First-principles data

Task: estimate the r²SCAN result for the InSnBi(110) surface in F-43m, no. 216 (slab thickness = 7.8 Å).
Answer: E<sub>surf</sub> 0.23 J m-2

Q: What does r²SCAN give for the Hf<sub>2</sub>PtGa<sub>2</sub>(001) surface in C2/m, no. 12 (slab thickness = 8.6 Å)?
A: The E<sub>surf</sub> is 1.87 J m-2.

Q: What does r²SCAN+rVV10 give for the α-ruthenium tetraphosphide(010) surface (slab thickness = 7.0 Å) (remark: doubtful: it includes the strain energy of another functional's geometry)?
A: The E<sub>surf</sub> is 2.17 J m-2.

Task: estimate the rev-vdW-DF2 result for the BaPb<sub>3</sub>(0001) surface in R-3m, no. 166 (slab thickness = 14.3 Å).
Answer: density of states N(E) averaged over approximately E<sub>F</sub> ± 0.2 eV 0.547 states/eV per atom

Task: estimate the WC result for Hf incorporated on the Y sublattice in YSc<sub>2</sub> in P-3m1, no. 164 (1/9 substitution) (remark: doubtful: it includes the strain energy of another functional's geometry).
Answer: substitutional energy 0.17 eV

Q: What does PBEsol give for Nb substituting for Co in PtCoO2 in R-3m (1 in 7) (remark: doubtful)?
A: The density of states N(E) averaged over approximately E<sub>F</sub> ± 0.4 eV is 0.469 states/eV per atom, the spin polarization near the Fermi level is 19.01 % and the total spin moment m<sub>s</sub> of the cell is 1.799 μ_B.

Task: estimate the PBEsol result for La<sub>4</sub>PdZn in P4/mcc, no. 124.
Answer: density of states N(E) averaged over approximately E<sub>F</sub> ± 0.4 eV 1.330 states/eV per atom

Q: What does HSE06 give for F incorporated on the O sublattice in BaVO<sub>2</sub>H in Pmmm, no. 47 (1/12 substitution)?
A: The density of states N(E) averaged over approximately E<sub>F</sub> ± 0.4 eV is 0.058 states/eV per atom, the spin polarization near the Fermi level is 99.68 %, the total spin moment m<sub>s</sub> of the cell is 13 μ_B and the largest local spin magnetic moment μ<sub>spin</sub> is 1.686 μ_B.

Q: What does OFR2 give for a neutral missing Y atom in CaY<sub>2</sub>Ag<sub>6</sub> in P6/mmm, no. 191 (periodic cell with 27 atoms)?
A: The density of states N(E) averaged over approximately E<sub>F</sub> ± 0.4 eV is 0.542 states/eV per atom.

Q: What does HISS give for the SrMn<sub>2</sub>F<sub>6</sub>(10-11) surface in P-31m, no. 162 (slab thickness = 7.0 Å)?
A: The calculated E<sub>gap</sub> is 5.51 eV.

Task: estimate the SCAN result for Fe<sub>3</sub>Pd<sub>2</sub> in P4/mmm, no. 123.
Answer: density of states N(E) averaged over approximately E<sub>F</sub> ± 0.4 eV 0.639 states/eV per atom, spin polarization near the Fermi level -62.90 % and largest local spin magnetic moment μ<sub>spin</sub> 3.249 μ_B

Task: estimate the HISS result for Sn<sub>4</sub>TeSe<sub>3</sub> in Pm-3m, no. 221 (remark: doubtful: the cell and its end members may not have kept one structure).
Answer: alloy formation enthalpy from the Fm-3m parent compounds SnTe and SnSe 28.82 meV per atom